According to DFT (r2SCAN), Sc2NiRhAl4 in Amm2 has a colour parameter L* of 77, a CIE 1976 a* coordinate of 1, a b* (CIELAB color) of 3 and a colour coordinate C* (CIELAB) of 3.

According to r²SCAN+U shifted to the HSE06 gap, CoAs2Te2O10 in P-1 has a refractive index n (λ → ∞) of 2.21, a high-frequency dielectric constant of 4.89, a n at 589 nm of 2.29, a birefringence in the long-wavelength limit of 0.216, an optical birefringence at 589 nm of 0.255 and an Abbe number (ν_d) of 20.

At the r²SCAN+rVV10 level, Ti4NbTe8 in C2/m shows a C46 of -7.9 GPa.

At the r²SCAN+U+rVV10 level, chalconatronite (Na2Cu(CO3)2·3H2O) shows a valence band edge splitting ΔE_v between spin channels of 0.30 eV and an E_CBM(opposite spin) − E_CBM of 2.41 eV.

At the DFT (r2SCAN) level, Ba2In3Ge in Pmm2 shows a 4s orbital population per Ge atom (occupied states) of 1.4, a DOS-weighted average of E − E_F over occupied Ge 4s states of -8.50 eV, a 4p orbital population per Ge atom (occupied states) of 3.3 and a DOS-weighted average of E − E_F over occupied Ge 4p states of -2.29 eV.

At the r²SCAN+U level, NdMn2O5 in Pbam shows a C11 of 203 GPa, a C12 of 109 GPa, a C13 of 117 GPa, a C22 of 360 GPa, a C23 of 116 GPa and a C33 of 330 GPa.

At the hybrid DFT (HSE06) level, NaPtTeO6 in P-31c shows a calculated energy gap of 0.62 eV.

At the r²SCAN+rVV10 level, lithium tartrate in C2221 shows a 1s orbital population per H atom (occupied states) of 0.5, an occupied H 1s band centre relative to the VBM of -5.67 eV, a 2p orbital population per C atom (occupied states) of 2.2, an occupied C 2p band centre relative to the VBM of -5.48 eV, a 2p orbital population per O atom (occupied states) of 4.8 and an occupied O 2p band centre relative to the VBM of -3.13 eV.

At the DFT (r2SCAN) level, Zr2TiNiPd3As4 in Pm shows an EFG tensor eigenvalue V_zz for Ti of 3.09 ×10²¹ V/m², a (V_xx − V_yy)/V_zz at the Ti site of 0.91, a magnitude of the Ti quadrupole coupling constant of 18.5 MHz, a highest-frequency Ti NQR line of 3.61 MHz, an EFG tensor eigenvalue V_zz for Ni of -2.48 ×10²¹ V/m² and a (V_xx − V_yy)/V_zz at the Ni site of 0.40.

According to hybrid DFT (HSE06), LaCuTa2O7Br in P4/mmm has a calculated direct band gap of 2.13 eV and a calculated band gap including spin-orbit coupling of 2.12 eV.

At the DFT (r2SCAN) level, TaW5Mo6 in Immm shows a bare Drude plasma energy of 6.53 eV, a minimum unscreened plasma energy over polarizations of 6.36 eV, a lowest bulk plasmon energy of 12.35 eV, a −Re(ε)/Im(ε) at a wavelength of 633 nm of 0.05, a solar absorptance of an opaque sample of 36 % and a visible transmittance T_vis at a film thickness of 10 nm of 19 %.

According to DFT (r2SCAN), LaZn3P3 in P63/mmc has a mean Bader charge on lanthanum atoms of 1.66 e, a mean Bader charge on zinc atoms of 0.66 e and a mean Bader charge on phosphorus atoms of -1.21 e.

According to DFT (r2SCAN), Sc2PdAl3 in P63/mmc has a formation energy per atom of -0.74 eV per atom.

According to DFT (r2SCAN), TaMnRuRh in F-43m (remark: metallic, and in good metals electrons carry most of the heat) has a K/G of 2.16, a longitudinal elastic wave velocity (v_l) of 5.53 km/s, a shear-wave speed c_s of 2.96 km/s, a mean sound velocity v_m of 3.31 km/s, a Debye temperature (Θ_D) of 400 K and a lower limit of lattice thermal conductivity of 1.1 W m-1 K-1.

At the DFT (r2SCAN) level, Na4Zn2SnGe in Amm2 shows a solar absorptance of an opaque sample of 54 %, a visible transmittance T_vis at a film thickness of 10 nm of 16 %, a bandwidth of hyperbolic dispersion of 0.00 eV and a mean ε2 over 800–2500 nm (interband only, no Drude term) of 5.4.

According to r²SCAN+U, Ca2Cr3O8 in P-1 has a 3d orbital population per Cr atom (occupied states) of 3.9, an occupied Cr 3d band centre relative to the VBM of -3.18 eV, a 2p orbital population per O atom (occupied states) of 5.0 and an occupied O 2p band centre relative to the VBM of -3.20 eV.

According to r²SCAN + spin-orbit coupling, SrSnTeO6 in P312 has a valence-band spin splitting of 7 meV and an energy separation of the spin-split conduction bands of 0.00 meV.

According to DFT (r2SCAN), ZrAu3 in Pmmn has an EFG tensor eigenvalue V_zz for Zr of 1.19 ×10²¹ V/m², a (V_xx − V_yy)/V_zz at the Zr site of 0.15, a magnitude of the Zr quadrupole coupling constant of 5.04 MHz and a highest-frequency Zr NQR line of 1.51 MHz.

According to r²SCAN+rVV10, Rb3As2Br9 in P-3m1 has a conduction-band effective mass of 0.35 m0.

According to r²SCAN + spin-orbit coupling, Tl2Ni3PtS6 in P-3m1 has a valence-band spin splitting of 0.00 meV, an α (VB spin splitting) of 0.00 eV Å, an energy separation of the spin-split conduction bands of 0.00 meV and a k-linear conduction-band spin-splitting coefficient of 0.00 eV Å.

According to r²SCAN+U, CrTiO4 in C2/m has a ∂E_g/∂p of -2.1 meV/GPa, a calculated band-gap deformation potential dE_g/d ln V of 0.40 eV, a calculated change in the smallest direct energy gap per unit volumetric strain of -0.70 eV, a d(log moment)/d(log volume) of 0.98 and a hydrostatic bulk modulus of 193 GPa.

At the DFT (r2SCAN) level, Na2Cr2SbS6 in C2/m shows a conduction-band effective mass of 2.00 m0.

At the DFT (r2SCAN) level, BaCaB2O5 in P21/c shows a ∂E_g/∂p of 110 meV/GPa, a calculated band-gap deformation potential dE_g/d ln V of -7.40 eV, a calculated change in the smallest direct energy gap per unit volumetric strain of -7.40 eV and a hydrostatic bulk modulus of 67.0 GPa.

According to DFT (r2SCAN), Sr2PtSnO6 in P21/c has a mean Bader charge on strontium atoms of 1.63 e, a mean Bader charge on platinum atoms of 1.63 e, a mean Bader charge on tin atoms of 2.56 e and a mean Bader charge on oxygen atoms of -1.24 e.

According to DFT (r2SCAN), Y2Ni2Ga in Immm has an yttrium 4d density of states at the Fermi energy per eV per yttrium atom of 0.51, a nickel 3d density of states at the Fermi energy per eV per nickel atom of 0.46, a gallium 4s density of states at the Fermi energy per eV per gallium atom of 0.023 and a gallium 4p density of states at the Fermi energy per eV per gallium atom of 0.65.

According to hybrid DFT (HSE06), ErAgPb in P-62m (remark: 4f levels left out) has a calculated energy gap of 0.00 eV.

At the r²SCAN+rVV10 level, TaWS4 in Amm2 shows a formation energy per atom of -1.05 eV per atom.

At the r²SCAN+rVV10 level, Sr2SnSe4 in Ama2 shows a 5s orbital population per Sn atom (occupied states) of 1.3, an occupied Sn 5s band centre relative to the VBM of -7.57 eV, a 5p orbital population per Sn atom (occupied states) of 2.1, a 4p orbital population per Se atom (occupied states) of 5.0 and an occupied Se 4p band centre relative to the VBM of -1.49 eV.

At the r²SCAN+U level, KPbCeCl6 in P-31c shows an E_hull of 43 meV per atom and a ρ of 3.21 g/cm³.

At the DFT (r2SCAN) level, Y6GeTe2S3 in C2/m shows an interband ε_2 at 0.5 eV of 32, an interband ε_2 at 0.75 eV of 22, an interband ε_2 at 1 eV of 25, an interband ε_2 at 1.25 eV of 11, an interband ε_2 at 1.5 eV of 7.0 and an interband ε_2 at 2 eV of 6.4.

According to DFT (r2SCAN), La4Ag3Sn in I4/mmm has a cell volume per atom of 28.7 Å³/atom.

Measurements on InS (Pnnm) find a density of 5.18 g/cm³. At the r²SCAN+rVV10 level, InS in R3m shows a shear modulus G of 17.7 GPa, an E-modulus of 44.6 GPa, a Poisson's coefficient ν of 0.26, a ρ of 4.63 g/cm³, a hydrostatic bulk modulus of 27.6 GPa and an A_U of 1.5.